First-principles data

When CoNiB (Fmmm) is calculated with DFT-PBEsol, the average volume per atom is 8.4 Å^3/atom.